amorphous Al2O3 with 7.2 OH per nm², reaction [C2H5O]* + Ru(tmm)(CO)3 → [C2H5O]Ru(tmm)(CO)2* + CO (Ru(tmm)(CO)3 = tricarbonyl(trimethylenemethane)ruthenium) at a full inhibitor layer of ethanol (bound by EtOH + OH* → C2H5O* + H2O; 5.4 per nm²), 1.11 nm² cell | optB88-vdW//r²SCAN+rVV10 (remark: not checked against measurements; one patch of a glass that a learned potential made; the slab has a lower form) | transition-state energy (relative to the separated reactants) 1.32 eV | activation barrier (from the adsorbed state) 2.07 eV | reaction energy (from the separated reactants to the adsorbed products) 1.30 eV | reaction energy (from the separated reactants to the separated products) 1.32 eV
bare ruthenium(0001), reaction [C4H9S]* + RuCp2 → C5H5* + [C4H9S]Ru(C5H5) (RuCp2 = bis(cyclopentadienyl)ruthenium) at a full inhibitor layer of butanethiol (bound by BuSH → C4H9S* + ½ H2; 5.7 per nm²), less one molecule per cell,, 1.57 nm² cell | r²SCAN+rVV10 (remark: not checked against measurements; includes a rearrangement of the surface; the top may be a constrained point on the way into the layer) | transition-state energy (relative to the separated reactants) 2.31 eV
a-SiO2 (4.1 OH/nm²), reaction O-[C4H12NSi]* + Hf(MeCp)2Me(OMe) → O-Hf(MeCp)2(OMe)* + [C4H12NSi]Me (Hf(MeCp)2Me(OMe) = methoxo(methyl)bis(methylcyclopentadienyl)hafnium) at a full inhibitor layer of bis(dimethylamino)dimethylsilane (bound by SiMe2(NMe2)2 + H* → SiC4H12N* + C2H7N; 2.1 per nm²), less one molecule per cell,, 1.45 nm² cell | rev-vdW-DF2//r²SCAN+rVV10 (remark: not checked against measurements; a higher saddle may lie on the way; from a constrained structure, not a true saddle; one patch of a glass that a learned potential made; the reference layer relaxed to a lower form; the slab has a lower form) | transition-state energy (relative to the separated reactants) 2.13 eV | activation barrier (from the adsorbed state) 2.99 eV
bare tungsten(110), reaction HfCp2Cl2 → C10H9Cl2Hf* + H* (by C-H scission; HfCp2Cl2 = dichlorobis(cyclopentadienyl)hafnium) at a full inhibitor layer of acetic acid (bound by AcOH → C2H3O2* + ½ H2; 7.4 per nm²), 1.48 nm² cell | r²SCAN+rVV10 (remark: not checked against measurements; from a constrained structure, not a true saddle; the inhibitors move aside, over an unknown barrier) | transition-state energy (relative to the separated reactants) 5.73 eV | activation barrier (from the adsorbed state) 6.28 eV | shift of the transition-state energy by the inhibitor (inhibited less uninhibited surface, each at its best site) 8.06 eV
a-Si3N4 with an areal density of 4.3 per nm² for NH2 and 4.3 per nm² for NH, reaction [C2H3O2]* + Ru(dmbd)(CO)3 → [C2H3O2]Ru(dmbd)(CO)2* + CO (Ru(dmbd)(CO)3 = tricarbonyl(2,3-dimethylbutadiene)ruthenium) at a full inhibitor layer of acetic acid (bound by AcOH + NH2* → C2H3O2* + NH3; 4.3 per nm²), less one molecule per cell,, 1.16 nm² cell | HSE06-D3(BJ)//r²SCAN+rVV10 (remark: not checked against measurements; an unconfirmed saddle; its edge-sharing tetrahedra may be unusually reactive; one patch of a glass that a learned potential made; the slab has a lower form) | transition-state energy (relative to the separated reactants) 1.13 eV | activation barrier (from the adsorbed state) 1.95 eV
a-HfO2 (6.7 OH/nm²), reaction [C4H10N]* + HfCl4 → Cl* + [C4H10N]HfCl3 at a full inhibitor layer of butylamine (bound by BuNH2 + OH* → C4H10N* + H2O; 4.2 per nm²), less one molecule per cell,, 1.19 nm² cell | ωB97M-V//r²SCAN+rVV10 (remark: not checked against measurements; from a constrained structure, not a true saddle; one patch of a glass that a learned potential made; the constraint may raise the top; the products lie above the transition state) | transition-state energy (relative to the separated reactants) -1.19 eV
bare molybdenum(110), reaction Mo-[C3H7Si]* + MoO2Cl2 → Mo-MoOCl2(O[C3H7Si])* at a full inhibitor layer of trichloro(propyl)silane (bound by Si(nPr)Cl3 → SiC3H7* + 3 Cl*; 2.0 per nm²), 1.54 nm² cell | r²SCAN+rVV10 (remark: not checked against measurements; from a constrained structure, not a true saddle; the top may be a constrained point on the way into the layer) | transition-state energy (relative to the separated reactants) -0.51 eV
TiN (100), bare, reaction [C2H3O2]* + Hf(NMe2)4 → NMe2* + [C2H3O2]Hf(NMe2)3* (Hf(NMe2)4 = tetrakis(dimethylamido)hafnium) at a full inhibitor layer of acetic acid (bound by AcOH → C2H3O2* + ½ H2; 5.6 per nm²), less one molecule per cell,, 1.78 nm² cell | r²SCAN+rVV10 (remark: not checked against measurements) | transition-state energy (relative to the separated reactants) -0.30 eV | reaction energy (from the separated reactants to the adsorbed products) -0.51 eV